Calculated properties

We ran GGA-PBEsol on SnHg₃Se₂Te₂ [P4mm] and found that its N(E) within ~0.2 eV of E_F is 0.391 states/eV per atom.
When Nb [Im-3m] is calculated with AM05, the N(E) within ~0.2 eV of E_F is 1.555 states/eV per atom and the average Fermi velocity is 5.511 10⁵ m/s.
We ran r2SCAN+rVV10 on V₂NiSe₆ [C2/m] and found that its N(E) within ~0.2 eV of E_F is 0.290 states/eV per atom.
When Sn₂CuV [P4/mmm] is calculated with PBEsol+SOC (remark: not the ground state; doubtful), the N(E) within ~0.2 eV of E_F is 0.883 states/eV per atom.
When PdTl₂Se₂ [Immm] (cell parameters taken from K₂PdSe₂) is calculated with GGA-PBEsol, the N(E) within ~0.2 eV of E_F is 0.153 states/eV per atom.
When Mo₃B₂ [P4/mbm] is calculated with LDA, the N(E) within ~0.2 eV of E_F is 0.503 states/eV per atom.
We ran r2SCAN+SOC on Cr₇V [I4/mmm] (pressure: 6 GPa) and found that its N(E) within ~0.2 eV of E_F is 0.532 states/eV per atom.
We ran SCAN on GaRuMg [Cmcm] and found that its N(E) within ~0.2 eV of E_F is 0.416 states/eV per atom.
When MnNb₂Zr [P4/mmm] (uniaxially strained by +3% along [110]) is calculated with AM05, the N(E) within ~0.2 eV of E_F is 0.973 states/eV per atom and the average Fermi velocity is 3.452 10⁵ m/s.
We ran HSE on GeSn₅C₂ [Pm] (remark: doubtful: the k-mesh, or the interpolation on it, may be too coarse) and found that its N(E) within ~0.2 eV of E_F is 0.350 states/eV per atom.
When Ce4IrSeS2 [P2/m] (on the lattice of La4IrSeS2) is calculated with PBEsol+SOC, the N(E) within ~0.2 eV of E_F is 3.965 states/eV per atom, the maximum local spin moment is 0.722 μB and the largest magnitude of the atomic orbital moment μ_L is 0.682 μB.
When MoZr₄N₄ [I4/m] ((001) in-plane biaxial strain of -1.5%) is calculated with r²SCAN, the N(E) within ~0.2 eV of E_F is 0.177 states/eV per atom, the strain energy per atom is 11.33 meV per atom and the average in-plane stress (tensile positive) is -9.744 GPa.